Calculated properties

AFQMC on cohesion (against r2SCAN) run on K3AsO4 (space group I-42m) finished: cohesive energy correction ΔE_coh from AFQMC = 0.04 eV/atom
r2SCAN run on ZnSn2O5 (space group Cmcm) finished: ρ_calc = 6.08 g/cm3, decomposition energy ΔE_d (compound minus competing phases) = 85 meV/atom, cohesive energy = 4.50 eV/atom